First-principles data

OH/H-terminated Si(100)-(2×1) (one of each per dimer, all OH on the same side of the dimer row), band of the Si-O stretch of OH bonded to Si (2 modes per cell) at the reacting site before the step O-H* + Hf(NEtMe)4 → O-Hf(NEtMe)3* + HNEtMe, in-plane cell area of 1.2 nm²; PBEsol (remark: not checked against measurements); integrated IR absorption intensity per cell, polarised along the surface normal: 130 km/mol